Calculated properties

1. the second transition state in the aqueous cleavage of the Ga-O bond of Ga(OH)2(H2O)-OIn(OH)2(H2O) (a cluster model of an oxide of In, Ga, Zn or Sn, such as IGZO or ITO) by HF with H3O⁺, 3 further explicit waters, etchant at 1 mol/L, its parts already together, a path on which the metal first binds the new group; at this point: Ga-O breaks: ωB97M-V/SMD//B3LYP-D4 Ga-O WBO (bond to leaving group) 0.09, charge of the central Ga in Knizia's intrinsic atomic orbital scheme 1.38 e, leaving O atom charge (IAO) -0.93 e